According to r2SCAN, ordered Ge0.75Si0.25O2 in No. 121 has a ρ of 4.50 g/cm3, an energy above the convex hull of competing phases of 211 meV/atom and an energy of cohesion of 5.16 eV atom⁻¹.
According to r2SCAN, Ta8Mo4AsS23 in No. 8 has a ρ of 6.11 g/cm3, an energy above the convex hull of competing phases of 55 meV/atom, an energy of cohesion of 5.41 eV atom⁻¹ and a D(E_F) of 0.24 per eV per atom.
According to r2SCAN, PbHg3S4 in No. 121 has a ρ of 6.92 g/cm3 and an energy of cohesion of 2.24 eV atom⁻¹.
According to r2SCAN, La3Ga3Mo2O12 in P1 has a ρ of 6.33 g/cm3, an energy above the convex hull of competing phases of 138 meV/atom and an energy of cohesion of 5.86 eV atom⁻¹.